1. near-interfacial V_O defect with one F atom added, a-Al$_2$O$_3$ on a-SiO$_2$, at a depth of 0.5 Å in amorphous SiO$_2$ from interface 1: HISS (remark: one site in one model; includes a wider rearrangement of the stack; the same calculation in HSE06 missed its lab check) ε(+1/-1) − E$_{VBM}$, a-Al$_2$O$_3$ 5.04 eV
2. substitutional Si on the C site near the Al$_2$O$_3$/4H-SiC(0001) interface, 3.2 Å from interface 2 toward the 4H-SiC bulk, C face (000$\bar{1}$) of 4H-SiC in contact with Al$_2$O$_3$, Si-coordinated site, CN = 4: HSE06 (remark: one site in one model; this method missed its lab check) ε(0/-2) − E$_{VBM}$, a-Al$_2$O$_3$ 4.91 eV, trap depth below the conduction band of amorphous Al$_2$O$_3$, 0/-2 transition 0.53 eV
3. As vacancy near the interface of Al$_2$O$_3$ on an As-terminated In$_{0.5}$Ga$_{0.5}$As(001) surface, 1.1 Å into the In0.5Ga0.5As from interface 1, the upper As-terminated (001) face of In0.5Ga0.5As against Al2O3, at a site bonded to 1 Al + 1 Ga + 1 In: HSE06 (remark: one site in one model; one charge is only metastable; not converged with the cell's size; this method missed its lab check) ε(+2/+1) − E$_{VBM}$, a-Al$_2$O$_3$ 3.86 eV, trap depth below the conduction band of amorphous Al$_2$O$_3$, +2/+1 transition 1.58 eV